DFT results

Task: estimate the LAK result for CuNbNi$_2$ (space group I4/mmm).
Answer: calculated band-gap energy 0.00 eV

Q: What does GLLB-SC give for carborundum (space group Imm2) (at 10 GPa)?
A: The calculated band-gap energy is 1.03 eV.
In experiments on SiC (phase not stated) at ambient pressure, the band gap is 3.26 eV.